With r²SCAN, we obtain for hexagonal LuAuGe (P6_3mc) a G-modulus of 49.3 GPa, an elastic modulus (E) of 128 GPa, a transverse contraction ratio of 0.30, a calculated density of 12.3 g cm⁻³, a bulk modulus (K) of 104 GPa and a universal elastic anisotropy (AU) of 0.38.